Computed values

| Compound | Symmetry | System | Theory | Remark | Result |
|---|---|---|---|---|---|
| HfO₂ (hafnia) | Pca2₁ | Ti substituting for Hf adjacent to a native O interstitial, lowest-energy structure taken separately for each charge | DD-r2SCAN | not checked against measurements | charge-state +2 relaxation volume, Fermi level pinned to the valence band edge 2.3 Å^3; trace of the relaxation volume tensor for q = +2, EF at the CBM 5.9 Å^3; dΔE_f/dε for (001) in-plane biaxial strain (positive in tension), q = +2, εF = 0 at the VBM -51 meV/%; strain derivative of the defect formation energy under uniaxial tension along [100], charge state +2, Fermi level at the VBM -60 meV/% |
| isolated neutral Si–Ni atom pair | - | collision treated classically, repulsive wall only, lowest state found, as a function of relative translational energy | scalar-relativistic ωB97M-V | not checked against measurements | cross section for momentum transfer at an energy of 100 eV 2.81 Å²; cross section for momentum transfer at an energy of 300 eV 1.73 Å²; cross section for momentum transfer at an energy of 1000 eV 0.862 Å²; cross section for momentum transfer at an energy of 3000 eV 0.400 Å² |